Simulation summary

Compound, Space group, Method, Remark, E_f [eV atom⁻¹]
CsVSe2, C2/c, LDA, doubtful: it includes the strain energy of another functional's geometry, -0.9
SnGe, P63/mmc, HSE06, doubtful: it includes the strain energy of another functional's geometry, 0.0
TiTa3NbC4, Cm, r2SCAN, -, -0.8
Mn3Re3Cd2Ge4, Cmmm, r2SCAN, -, 0.2
YSc6N7, Immm, r2SCAN+D3(BJ)+SOC, -, -2.2
ordered Hf2.5Zr0.5Cu5, I4mm, MACE-MPA-0 (machine-learned potential), -, -0.1
FeCo3N4, P-43m, PBEsol, -, -0.1
NiZn2Al6, P-62m, LDA, doubtful: it includes the strain energy of another functional's geometry, -0.2